First-principles data

We ran r²SCAN+rVV10 on a single Mo adatom on Cu(111) with a quarter monolayer of Cl (remark: this method missed its lab check on metal adatoms; functionals disagree on its spin; the added element's arrangement is assumed; one such structure, met by chance) and found that its adsorption energy from the free atom, once it has entered or rearranged the surface is -4.451 eV.